Simulation summary

crystal; space group; theory; remark; bulk modulus K [GPa]
Y4Ti3NiO12; P-1; SevenNet-0 (machine-learned potential); not the ground state; 164
Bi3SbS3Te3; Cm; PBEsol; -; 26
Ru7Rh3; P-6m2; PET-OMAD-S (machine-learned potential); -; 317
Sn4S5Te3; R3m; PET-OMat-S (machine-learned potential); -; 34
CdZn5S4Se2; Cm; Stillinger-Weber (force field); -; 78
Ti5Te2Se2; C2/m; PET-OMat-S (machine-learned potential); -; 67
In3Al2GaN6; Cm; PBEsol; -; 159
NaAgTiWO6; R3; PBE; -; 115
MgZn4S5; R3m; PET-OMat-S (machine-learned potential); -; 66
CdZn5S2O4; P3m1; SevenNet-0 (machine-learned potential); -; 88
Al3GaPAs2Sb; Cm; GFN1-xTB (tight binding); -; 60
HfNbN2; P-6m2; PBE; -; 286